Simulation summary

tetragonal thallium metaniobate [P4mm, no. 99] by DFT (PBEsol) (remark: doubtful: it relaxed to a cell whose proportions differ from the given one's by over 8%) => V/N 16 A^3/atom
tetragonal Ti3RuCd2 [P4/mmm, no. 123] by r2SCAN+D3(BJ) => V/N 17 A^3/atom
monoclinic ordered In0.8Al0.2Sb0.6P0.4 [Cm, no. 8] by PET-OMAD-S (machine-learned potential) => V/N 29 A^3/atom
cubic IrCu2Al [F-43m, no. 216] by hybrid DFT (HSE06) => V/N 13 A^3/atom
trigonal MgZn2S3 [P3m1, no. 156], (0001) biaxial strain, ε = +0.5% by PET-OMat-S (machine-learned potential) => V/N 21 A^3/atom
Sc2Te [I4/mmm] by DFT (r2SCAN) => V/N 23 A^3/atom
SrCaPt2Ga [Imm2], -1.5% biaxial strain in the (010) plane by HSEsol => V/N 21 A^3/atom
ScWV4 [F-43m] by HSE12 => V/N 15 A^3/atom